DFT results

r²SCAN shifted to the HSE06 gap run on ReCsF₆ in R3̄, #148 finished: refractive index perpendicular to the c axis at 589 nm = 1.27, real part of the refractive index for E ∥ c at 589 nm = 1.35
r2SCAN run on Sn₅GaAu₄ in Immm, #71 finished: stiffness coefficient c44 = 14.2 GPa, stiffness coefficient c55 = 7.1 GPa, stiffness coefficient c66 = 16.8 GPa
r²SCAN shifted to the HSE06 gap run on GaAsO₄ in I4̄, #82 finished: long-wavelength refractive index = 1.60, ε_inf = 2.55, optical constant n at 589 nm = 1.62, long-wavelength refractive-index anisotropy = 0.028, birefringence (λ = 589 nm) = 0.029, Abbe value = 51
r2SCAN run on Zn₂Pt₃La₂ in Cmcm, #63 finished: lightness (L*) = 75, redness (a*) = 7, b* (CIELAB color) = 0.00, CIELAB chroma C* = 7
r2SCAN run on GaNi₂Si₃ in C222₁, #20 finished: absorption cross section per unit volume of a small sphere in water from 400 to 700 nm = 9.9 μm²/μm³, absorption cross section per unit volume of a small sphere in water from 700 to 1350 nm = 5.4 μm²/μm³
r²SCAN+rVV10 run on MoO₃Cl in P1, #1 finished: effective hole mass for density of states calculations = 3.5 mₑ, effective valence band density of states (300 K) = 1.7e+20 cm⁻³, energy separation between the two highest valence bands = 0.29 eV
r2SCAN run on LiGdPtSn in F-43m finished: average Bader charge of Li = 0.85 e, average Bader charge of Gd = 1.44 e, average Bader charge of Pt = -1.83 e, average Bader charge of Sn = -0.46 e
r2SCAN run on YHf2In4 in I4/mmm finished: reflectivity for light of wavelength 450 nm = 51 %, reflectivity for light of wavelength 550 nm = 51 %, reflectivity for light of wavelength 633 nm = 46 %, reflectivity for light of wavelength 650 nm = 46 %